Simulation summary

compound & symmetry & method & result \\
\hline
LaNi2Ge3 & I4/mmm & r²SCAN & absorption of a small sphere in water (400 to 700 nm) 16 μm²/μm³; absorption of a small sphere in water (700 to 1350 nm) 7.1 μm²/μm³ \\
sulfoapatite Ba$_{10}$(PO$_4$)$_6$S & - & r²SCAN & r2SCAN gap without the coupling 3.45 eV \\